First-principles data

formula	system	functional	remark	shortest bond from adsorbate Ta to surface H [Å]	largest change in Ta-Cl bond length on adsorption [Å]
TaCl5 on Si0.5Ge0.5(100)-(2×1):H, one H on every dimer atom	molecular adsorbate, areal density 0.82 nm⁻²	r2SCAN+rVV10	one random arrangement of the alloy	1.99	0.062